First-principles data

formula  space group  functional  result
RhNiAl2  P4/mmm  PET-OMat-S (machine-learned potential)  modulus of rigidity (Hill average) 73.53 GPa; polycrystalline Young's modulus (Hill) 193.1 GPa; c11 240.1 GPa; c12 125.3 GPa; c13 152.9 GPa; c33 208.6 GPa
trigonal NbWS3Se  P3m1, #156  PBE+D3(BJ)  modulus of rigidity (Hill average) 36.66 GPa; polycrystalline Young's modulus (Hill) 91.25 GPa; c11 202.6 GPa; c12 52.36 GPa; c13 9.61 GPa; c33 71.48 GPa
rhombohedral Cd2Al3CrS8  R-3m, #166  PET-OMat-S (machine-learned potential)  modulus of rigidity (Hill average) 30.41 GPa; polycrystalline Young's modulus (Hill) 81.10 GPa; highest Γ-point phonon frequency of the simulation cell 409.0 1/cm; mixing enthalpy with respect to Fd-3m CdCr2S4 and Fd-3m CdAl2S4 -2.776 meV/atom; Voigt-Reuss-Hill Poisson ratio ν_VRH 0.333; polycrystalline longitudinal sound velocity 5.750 km/s
cubic ordered Ta0.25Nb0.75  Fm-3m, #225  PET-OMAD-S (machine-learned potential)  modulus of rigidity (Hill average) 20.84 GPa; polycrystalline Young's modulus (Hill) 59.81 GPa; highest Γ-point phonon frequency of the simulation cell 206.1 1/cm; mixing enthalpy (reference states: Ta and Nb, both in space group Im-3m) 4.155 meV/atom
Ta4NbWCN5  Pm  PET-OMat-S (machine-learned potential)  modulus of rigidity (Hill average) 171.2 GPa; polycrystalline Young's modulus (Hill) 433.2 GPa; highest Γ-point phonon frequency of the simulation cell 718.5 1/cm; mixing enthalpy with respect to Pm Ta4Nb2CN5 and Pm Ta4W2CN5 -23.30 meV/atom
In2PO5  P-1  MACE-MPA-0 (machine-learned potential)  modulus of rigidity (Hill average) 44.95 GPa; polycrystalline Young's modulus (Hill) 115.1 GPa; Voigt-Reuss-Hill Poisson ratio ν_VRH 0.281; polycrystalline longitudinal sound velocity 5.242 km/s; transverse wave speed cT in a polycrystalline solid 2.895 km/s; Debye temperature from elastic constants 406.5 K
monoclinic ordered MgSn0.5Si0.5N2  Pc, #7  GGA-PBEsol  modulus of rigidity (Hill average) 76.57 GPa; polycrystalline Young's modulus (Hill) 196.0 GPa; highest Γ-point phonon frequency of the simulation cell 827.1 1/cm
Mg5HgSTe3Se2  Cm  MACE-MPA-0 (machine-learned potential)  modulus of rigidity (Hill average) 14.69 GPa; polycrystalline Young's modulus (Hill) 39.15 GPa; highest Γ-point phonon frequency of the simulation cell 301.8 1/cm; mixing enthalpy with respect to Cm Mg5HgSTe5 and Cm Mg5HgSSe5 10.40 meV/atom